Simulation summary

## amorphous InGaZnO4, Ga atom (bonded to 4 O; 3.74 Å from the defect) at an O vacancy (charge 0; the missing O was bonded to 3 In and 1 Zn; nearest metals In at 1.7 Å, Zn at 1.7 Å, In at 2.3 Å, In at 2.6 Å and Ga at 3.6 Å)
LAK on r²SCAN geometries results
remark: such values missed their lab check; a learned potential made the glass; the sign means little, as η is near 1
⁷¹Ga quadrupole coupling constant (C_Q): 9.1 MHz